{"compound": "a-HfO2 slab with 6.7 surface OH per nm²", "system": "reaction [C2H5O]* + HfCl4 → Cl* + [C2H5O]HfCl3 at a full inhibitor layer of ethanol (bound by EtOH + OH* → C2H5O* + H2O; 5.9 per nm²), 1.19 nm² slab cell, gas phase at 10 Pa", "method": "transition-state theory on rev-vdW-DF2//r2SCAN+rVV10", "remark": "not checked against measurements; from a constrained structure, not a true saddle; in the adsorbed product the ligand only bridges to the surface; one patch of a glass that a learned potential made; the top may be a constrained point on the way into the layer; with estimated vibrations", "log10 of the reverse rate constant in s⁻¹ (250 °C)": 3.8}
{"compound": "bare ruthenium(0001)", "system": "reaction Ru(cymene)(chd) → C16H21Ru* + H* (by C-H scission; Ru(cymene)(chd) = (1,3-cyclohexadiene)(p-cymene)ruthenium) at a full inhibitor layer of bis(dimethylamino)dimethylsilane (bound by SiMe2(NMe2)2 → SiC6H17N2* + ½ H2; 1.9 per nm²), less one molecule per cell,, 1.57 nm² slab cell, gas phase at 10 Pa", "method": "transition-state theory on optB88-vdW//r2SCAN+rVV10", "remark": "not checked against measurements; a spectator ligand has slipped on or left its metal; from a constrained structure, not a true saddle; the top may be a constrained point on the way into the layer; with estimated vibrations", "log10 of the reverse rate constant in s⁻¹ (250 °C)": -2.3}
{"compound": "bare tungsten(110)", "system": "reaction [C4H4S]* + Mo(CO)6 → [C4H4S]Mo(CO)5* + CO at a full inhibitor layer of thiophene (bound by thiophene → C4H4S*; 2.7 per nm²), 1.48 nm² slab cell, gas phase at 10 Pa", "method": "transition-state theory on rev-vdW-DF2//r2SCAN+rVV10", "remark": "not checked against measurements; from a constrained structure, not a true saddle; other bonds change too; the top may be a constrained point on the way into the layer; with estimated vibrations", "log10 of the reverse rate constant in s⁻¹ (250 °C)": -9.4}
{"compound": "clean TiN(100) surface", "system": "reaction Ru(EtCp)2 → C14H17Ru* + H* (by C-H scission, on the surface's metal atoms; Ru(EtCp)2 = bis(ethylcyclopentadienyl)ruthenium) at a full inhibitor layer of hexamethyldisilazane (bound by SiMe3(NHSiMe3) → Si2C6H18N* + ½ H2; 1.7 per nm²), less one molecule per cell,, 1.78 nm² slab cell, gas phase at 10 Pa", "method": "transition-state theory on r2SCAN+rVV10", "remark": "not checked against measurements; from a constrained structure, not a true saddle; its electronic state is in doubt; other bonds change too; with estimated vibrations", "log10 of the reverse rate constant in s⁻¹ (250 °C)": 12.2}
{"compound": "bare molybdenum(110)", "system": "reaction MoOCl4 → MoOCl3* + Cl* at a full inhibitor layer of pyridine (bound by pyridine → C5H4N* + ½ H2; 4.6 per nm²), 1.54 nm² slab cell, gas phase at 10 Pa", "method": "transition-state theory on optB88-vdW//r2SCAN+rVV10", "remark": "not checked against measurements; a higher saddle may lie on the way; each molecule is taken to wait as the bound ion; from a constrained structure, not a true saddle; the top may be a constrained point on the way into the layer; with estimated vibrations", "log10 of the reverse rate constant in s⁻¹ (400 °C)": -1.1}
{"compound": "bare copper(111)", "system": "reaction [C5H7O2]* + Zr(NMe2)4 → NMe2* + [C5H7O2]Zr(NMe2)3* (Zr(NMe2)4 = tetrakis(dimethylamido)zirconium) at a full inhibitor layer of acetylacetone (enol) (bound by Hacac → C5H7O2* + ½ H2; 2.7 per nm²), less one molecule per cell,, 1.48 nm² slab cell, gas phase at 10 Pa", "method": "transition-state theory on r2SCAN+rVV10", "remark": "not checked against measurements; a product has no bond to the surface, and might desorb; from a constrained structure, not a true saddle; with estimated vibrations", "log10 of the reverse rate constant in s⁻¹ (250 °C)": 5.9}